Simulation summary

| formula | space group | system | functional | vacuum work function [eV] |
|---|---|---|---|---|
| HfZrTaSe6 | R3 | sheet, 2 layers | BEEF-vdW | 5.2 |